Computed values

orthorhombic Al6 Sb4 Te3(141) surface [#44] by r2SCAN+rVV10 (remark: perhaps lowered by a distortion) -> surface formation energy 0.73 J m-2
tetragonal silicon(IV) sulfide [#122] by AMSET (on r2SCAN's bands) -> electron mobility in the photodiode 95.7 cm² V⁻¹ s⁻¹, photodiode hole mobility μ_h 23.9 cm² V⁻¹ s⁻¹
CuI [C2/m] by r2SCAN+rVV10 -> calculated density 5.74 g/cm^3, signed distance to the hull of all other phases (positive above) 11 meV atom⁻¹, atomization energy per atom 2.98 eV/atom; vs measured: CuI (F-43m): cohesive energy 125 kcal/mol, or 2.71 eV per atom (thermochemical cycle); CuI (cubic, F-43m): density 5.67 g/cm³ (298 K)
tetragonal B8 Ba4 Br2 I1 Na1 O18 Y2 [#102] by r2SCAN meta-GGA -> theoretical band gap 3.88 eV
chalcopyrite zinc tin diphosphide by r2SCAN meta-GGA -> K_0 74 GPa; vs measured: bulk modulus 69.4 GPa (chalcopyrite, 298 K)
tetragonal In6 Sn5 [#139] by r2SCAN meta-GGA -> Fermi velocity (RMS average) 12.87 10⁵ m/s, ω_p (E ∥ a) 9.31 eV, unscreened plasma frequency along b 9.31 eV, plasma frequency for light polarized along c 7.05 eV
tetragonal Mn1 Re1 V2 [#123] by r2SCAN meta-GGA -> calculated density 10.52 g/cm^3, signed distance to the hull of all other phases (positive above) 19 meV atom⁻¹, atomization energy per atom 5.34 eV/atom, total DOS at the Fermi energy 0.50 per eV per atom
defect pyrochlore thallium metaniobate by r2SCAN meta-GGA -> mean atomic volume 15.2 A^3/atom